Computed values

With HSE06 on r²SCAN geometries, we obtain for an O atom (bonded to 1 Ga and 3 Zn; 3.13 Å from the defect) at an O vacancy (charge +2; the missing O was bonded to 2 In and 2 Zn; nearest metals In at 2.2 Å, In at 2.4 Å, Zn at 2.7 Å, Zn at 2.9 Å and Zn at 3.1 Å) in a-InGaZnO₄ model prepared by cooling at 270 K/ps (remark: such values missed their lab check; a learned potential made the glass) a ¹⁷O QCC (C_Q) of 1.87 MHz.